DFT results

| crystal | space group | system | observed | method | remark | result |
|---|---|---|---|---|---|---|
| Ti2WP2 (titanium tungsten phosphide) | P4/mbm, no. 127 | - | - | r2SCAN meta-GGA | - | CIELAB lightness L* 79; redness (a*) 2; b* 9; CIE 1976 a,b chroma 9 |
| intermetallic Y3IrPd2In3 | P-62m, no. 189 | - | - | r2SCAN meta-GGA | - | modulus of elasticity in shear 26.6 GPa; elastic modulus (E) 73.4 GPa; negative ratio of transverse to axial strain 0.38; theoretical density 8.63 g/cc; bulk modulus of elasticity 99.2 GPa; A^U 0.92 |
| ScRh5Al4 | P4/mmm | - | - | r2SCAN meta-GGA | metallic, and in good metals electrons carry most of the heat | B/G ratio 2.16; longitudinal sound velocity vL 6.33 km s⁻¹; shear sound velocity 3.38 km s⁻¹; mean sound velocity vm 3.78 km s⁻¹; Debye temperature θD 468 K; minimum lattice thermal conductivity κ_min 1.3 W/m-K |
| intermetallic Mg3ZnGa | P1, no. 1 | - | - | r2SCAN meta-GGA | - | mean Bader charge on magnesium atoms 1.38 e; mean Bader charge on zinc atoms -1.94 e; mean Bader charge on gallium atoms -2.20 e |
| Na3CuH4 (sodium copper hydride) | Pmn21, no. 31 | - | - | r2SCAN meta-GGA | - | electron effective mass along c 0.50 m0; me* along a 0.63 m0; effective mass of electrons along the crystallographic b axis 1.6 m0 |
| intermetallic Y3Mg3RhIr2 | P-62m, no. 189 | 193Ir Mössbauer effect | - | r2SCAN meta-GGA | - | isomer shift at Ir nuclei with respect to a metallic Ir absorber 2.24 mm/s |
| C18H28CuN6O10 | P-1, no. 2 | - | - | r2SCAN+rVV10 | - | dNN(H–O) 0.98 angstrom; dNN(N–H) 1.02 angstrom; dNN(H–C) 1.08 angstrom; dNN(N–O) 1.23 angstrom; dNN(C–O) 1.26 angstrom; shortest C–C distance 1.38 angstrom |
| Ca2Pt2Sb (calcium platinum antimonide) | C2/c, no. 15 | 121Sb Mössbauer effect | - | r2SCAN meta-GGA | - | Sb isomer shift relative to InSb 1.53 mm/s; Sb Mössbauer quadrupole coupling constant e²qQ -4.22 mm/s; principal EFG component Vzz at the Sb site 9.62 ×10²¹ V/m²; EFG asymmetry (Sb) 0.72 |
| Pb3Mg3(TeO6)(PO4)2 | P321, no. 150 | - | - | r2SCAN meta-GGA | - | in-plane electron effective mass m*ab 0.56 m0; electron effective mass along c 0.51 m0 |
| LaRuSb3 (lanthanum ruthenium antimonide) | Pbcm, no. 57 | - | - | r2SCAN+rVV10 | - | plasma frequency 2.97 eV; √⟨v_F²⟩ 4.10 ×10⁵ m/s; interconnect figure of merit ρλ 25.9 ×10⁻¹⁶ Ω m²; smallest intraband plasma frequency 1.18 eV; largest intraband plasma frequency 3.63 eV; resistivity–mean free path product along the best axis 18.3 ×10⁻¹⁶ Ω m² |
| EuAl2Se4 (europium aluminum selenide) | Cccm, no. 66 | - | - | r2SCAN+rVV10 | - | stiffness coefficient c44 15.7 GPa; stiffness coefficient c55 24.0 GPa; stiffness coefficient c66 28.3 GPa |
| Na2ZrBr6 (sodium zirconium bromide) | R-3, no. 148 | - | - | r2SCAN+rVV10 | - | mean Bader charge on sodium atoms 0.87 e; mean Bader charge on zirconium atoms 2.29 e; mean Bader charge on bromine atoms -0.67 e |
| TlAg2RuCl8 | P2/m | - | - | r2SCAN+rVV10 | - | computed energy band gap 0.23 eV |
| Au2ZnSn2 | P21/m | 119Sn Mössbauer spectrum | - | r2SCAN meta-GGA | - | mean isomer shift δ with respect to CaSnO3 or SnO2 2.54 mm/s |
| intermetallic NbCuSn | Pnma, no. 62 | - | - | r2SCAN meta-GGA | - | Nb 4d projected DOS at the Fermi level (states/eV per Nb atom) 0.25; Cu 3d projected DOS at the Fermi level (states/eV per Cu atom) 0.025; Sn 5s projected DOS at the Fermi level (states/eV per Sn atom) 0.004; Sn 5p projected DOS at the Fermi level (states/eV per Sn atom) 0.033 |
| ordered CaPt2Ga0.5Al1.5 | P-4m2, no. 115 | - | - | r2SCAN meta-GGA | - | unscreened plasma energy of the conduction electrons 4.69 eV; lowest of the three principal unscreened plasma energies 3.54 eV; lowest plasmon energy ħω_pl 11.44 eV; localised surface plasmon Q factor (−ε1/ε2) for 633 nm light 0.98; solar energy absorption of an opaque layer 30 %; luminous transmittance of a 10 nm thick film 35 % |
| intermetallic Co2NiPt | P4/mmm, no. 123 | - | - | r2SCAN meta-GGA | - | V/N 12.0 Å³/atom |
| Zr3NbZn2 | P4/mmm | - | - | r2SCAN meta-GGA | - | plasma frequency 4.30 eV; √⟨v_F²⟩ 3.93 ×10⁵ m/s; interconnect figure of merit ρλ 11.0 ×10⁻¹⁶ Ω m²; smallest intraband plasma frequency 2.71 eV; largest intraband plasma frequency 4.91 eV; resistivity–mean free path product along the best axis 8.57 ×10⁻¹⁶ Ω m² |
| dihafnium sulfide | P63/mmc, no. 194 | - | density 11 g/cm³ (x-ray) | r2SCAN meta-GGA | - | modulus of elasticity in shear 81.0 GPa; elastic modulus (E) 204 GPa; negative ratio of transverse to axial strain 0.26; theoretical density 11.1 g/cc; bulk modulus of elasticity 138 GPa; A^U 0.35 |
| Ag2MnInS4 (silver manganese indium sulfide) | I-4, no. 82 | - | - | r2SCAN meta-GGA | - | K0 61 GPa |
| Mn4Rh5Zn | P4/mmm | - | - | r2SCAN meta-GGA | - | d ln M/d ln V 0.41; bulk modulus of elasticity 183 GPa |
| UNbB4 (uranium niobium boride) | P6/mmm, no. 191 | - | - | r2SCAN meta-GGA | - | ΔHf -0.78 eV per atom |
| intermetallic CaPd2Ga2 | P4/nmm, no. 129 | - | - | r2SCAN meta-GGA | - | V/N 18.7 Å³/atom |
| intermetallic Ca2Pt2Al3 | C2/m, no. 12 | - | - | r2SCAN meta-GGA | - | hyperbolic bandwidth 0.00 eV; average interband contribution to Im(ε) in the 800–2500 nm range 28 |